First-principles data

* HgMnPoO6 (space group P312): r2SCAN shifted to the HSE06 gap theoretical excess of the optical onset over the energy gap 0.86 eV, direct-transition absorption onset at α = 10 × 10⁴ cm⁻¹ 2.75 eV, linear absorption coefficient (direct transitions, 589 nm) 0.61 per μm, η_max of an ideal 0.5 μm thick solar cell (direct transitions only) 12.8 %
* SrCaZnSbAs (space group Cmc21, No. 36): r2SCAN+rVV10 shifted to the HSE06 gap theoretical excess of the optical onset over the energy gap 0.51 eV, direct-transition absorption onset at α = 10 × 10⁴ cm⁻¹ 2.48 eV, linear absorption coefficient (direct transitions, 589 nm) 2.6 per μm, η_max of an ideal 0.5 μm thick solar cell (direct transitions only) 17.8 %